Calculated properties

According to DFT-HSE06, a (110)-oriented TiIrPdCu surface (F-43m, no. 216) (slab thickness = 6.4 Å) has a theoretical E_g of 0.00 eV.

According to r²SCAN+SOC, LaY3Zn3Ga (R3m, no. 160) has a theoretical E_g of 0.00 eV.

At the BEEF-vdW level, LaZnIn (C2/m, no. 12) shows a theoretical E_g of 0.00 eV.

According to DFT-HSE06, a (001)-oriented V4SbSe8 surface (F-43m, no. 216) (slab thickness = 15.3 Å) has a theoretical E_g of 0.00 eV.

At the DFT-HSE06 level, a (100)-oriented ordered Cd0.2Zn0.8S0.2Se0.8 surface (I-4m2, no. 119) (slab thickness = 8.0 Å) shows a theoretical E_g of 2.62 eV.

At the optB86b-vdW level, Sn2HgBi2 (P4/mbm, no. 127) shows a theoretical E_g of 0.00 eV.

At the AM05 level, ScNiGa (Imma, no. 74) shows a theoretical E_g of 0.00 eV.

According to DFT-PBEsol, a film, in (010) orientation, of IrAsTe (~12 Å thick, outermost Te replaced by Se) has a theoretical E_g of 0.72 eV.

According to r²SCAN+rVV10, Sc2C3N6 (R32, no. 155) has a theoretical E_g of 3.22 eV.

According to DFT-HSE06, a (10-10) film of MgCu3Zn2 (about 11 Å thick, with Pt for the outermost Cu) has a theoretical E_g of 0.00 eV.

According to HSE12, the (101) surface of MgTiAu4 (P4/mmm) (12.7 Å film) has a theoretical E_g of 0.00 eV.

At the SG4 level, a film, in (100) orientation, of Ca2AlF8 (thickness: approx. 13 Å, indexing: ordered cell) shows a theoretical E_g of 0.00 eV.

At the PBEsol+DMFT level, a film, in (001) orientation, of CoPt (~7 Å thick, outermost Pt replaced by Ni) shows a theoretical E_g of 0.00 eV.

As measured, AlP (F-43m) has a band gap of 2.5 eV (300 K). At the HSE12s level, aluminium phosphide (AlP) (P4_2/mnm, no. 136) shows a theoretical E_g of 2.49 eV.

At the HSE12s level, a film, in (001) orientation, of molybdenum (Mo) (roughly 8 angstroms thick) shows a theoretical E_g of 0.00 eV.

According to DFT-r2SCAN, a (100)-oriented NaCa3Bi2H surface (Immm, no. 71) (slab thickness = 9.2 Å) has a theoretical E_g of 0.26 eV.